Calculated properties

According to r²SCAN+U, CeVO3 (P21/c) has a CBM effective mass of 11.00 mₑ.

At the r²SCAN+rVV10 level, C10H13Cl3S2Se (P-1) shows a CBM effective mass of 29.00 mₑ.

At the r2SCAN level, Li2Ag2MgF6 (C2/m) shows a CBM effective mass of 0.72 mₑ.

According to r2SCAN, Li3Y2NpS6 (C2/m) has a CBM effective mass of 0.50 mₑ.

According to r²SCAN+U, ZnCrSnF6 (Cc) has a CBM effective mass of 1.40 mₑ.

According to r²SCAN+rVV10, Pb2(Se2)(SeH)2 (P1) has a CBM effective mass of 0.40 mₑ.

At the r2SCAN level, Pb2HgO2BrCl (Cm) shows a CBM effective mass of 0.61 mₑ.

At the r²SCAN+U level, RaYCuFeO5 (P4mm) shows a CBM effective mass of 0.95 mₑ.

At the r²SCAN+rVV10 level, Ag3BiCl7 (Cm) shows a CBM effective mass of 20.00 mₑ.

According to r²SCAN+U+rVV10, Mn3GeBr8 (R-3m) has a CBM effective mass of 1.60 mₑ.

At the r²SCAN+rVV10 level, KSrVSe4 (P2_1/m) shows a CBM effective mass of 1.60 mₑ.

According to r²SCAN+rVV10, C9H12F9OP (R3c) has a CBM effective mass of 1.20 mₑ.

At the r2SCAN level, Ra2InRuO6 (Fm-3m) shows a CBM effective mass of 2.50 mₑ.

According to r²SCAN+rVV10, Na2CePrSe4 (P2/m) has a CBM effective mass of 0.71 mₑ.

At the r²SCAN+U+rVV10 level, CsTlV2Br8 (R-3) shows a CBM effective mass of 11.00 mₑ.

At the r²SCAN+rVV10 level, Cs2NiCrSe4 (C2/c) shows a CBM effective mass of 7.60 mₑ.